| formula | space group | system | functional | remark | result |
|---|---|---|---|---|---|
| Y3O4Br | Cmcm | V_O defect, on the 4c site with fractional coordinates (0, 0.57, 0.25) | r2SCAN with HSE06 band edges | - | PL FWHM (300 K, hole capture, initial charge +1) 0.60 eV |
| Sr3(BO3)P | P63/mmc | O on P's site | r2SCAN with HSE06 band edges | - | PL FWHM (300 K, hole capture, initial charge 0) 0.50 eV |
| zinc aluminate spinel | - | Zn_Al defect | hybrid DFT (HSE06) | further charges may be stable | luminescence band width at 300 K for capture of an electron by the defect with charge 0 0.61 eV |
| Sr2CaO3 | P-3m1 | N_O defect, 2d site at (1/3, 2/3, 0.85) | r2SCAN with HSE06 band edges | - | PL FWHM (300 K, hole capture, initial charge -1) 0.57 eV |
| La2Ag2O2TeSe | P4mm | F_Te defect | r2SCAN with HSE06 band edges | further charges may be stable | luminescence band width at 300 K for capture of an electron by the defect with charge +1 0.39 eV |
| double perovskite tricalcium tungstate | - | V_O defect, 4e site (0.17, 0.18, 0.45) | r2SCAN with HSE06 band edges | further charges may be stable | PL FWHM (300 K, hole capture, initial charge +1) 0.77 eV |
| CaAlTaO5 | C2/c | Li on Ca's site | r2SCAN with HSE06 band edges | - | luminescence band width at 300 K for capture of an electron by the defect with charge 0 0.79 eV |
| Zn2TiO4 | P4322 | Ti vacancy | r2SCAN with HSE06 band edges | further charges may be stable | PL FWHM (300 K, hole capture, initial charge -4) 0.44 eV |